Calculations on the etch step *MoO2 + *F → MoO2F(g) (the Mo is an adatom, and takes F from the terrace) on Mo(110) with 3.6 F/nm² on the terrace (1.12 nm² surface cell) with r2SCAN+rVV10 yield a QTAIM charge of the reacting F atom in the transition state of -0.75 e.